Calculated properties

BaV13O18 in P-1
functional: r²SCAN+U
mass density: 5.27 g cm⁻³
ΔE vs. competing phases: -4 meV/atom

trigonal ordered Mg0.2Zn0.8Te in No. 156
functional: r²SCAN+rVV10
mass density: 5.27 g cm⁻³
ΔE vs. competing phases: 17 meV/atom
atomization energy per atom: 2.72 eV per atom

cubic Mg23La6P in No. 225
functional: DFT (r2SCAN)
mass density: 3.03 g cm⁻³
ΔE vs. competing phases: -14 meV/atom
atomization energy per atom: 2.46 eV per atom
density of states at the Fermi level: 0.72 per eV per atom

cubic Sn4Ni3Th3 in No. 220
functional: DFT (r2SCAN)
mass density: 9.94 g cm⁻³
ΔE vs. competing phases: 20 meV/atom
atomization energy per atom: 5.12 eV per atom
density of states at the Fermi level: 1.08 per eV per atom